Simulation summary

We ran SG4 on BiInSb2Te6 [Imm2, #44] (remark: doubtful) and found that its density of states within about 0.2 eV of the Fermi level is 0.462 states/eV per atom.

We ran DFT-PBEsol on Sr2SeTe [R-3m, #166] (remark: without LO-TO splitting) and found that its top optical phonon is 157 cm⁻¹.

We ran MACE-MPA-0 (machine-learned potential) on Mg3ZnO4 [Pm, #6] and found that its volume is 12.2 Å³ per atom.

When Sn2GeSi [Fmm2, #42] (under biaxial strain of -1% in the (100) plane) is calculated with DFT (r2SCAN), the volume is 29.0 Å³ per atom.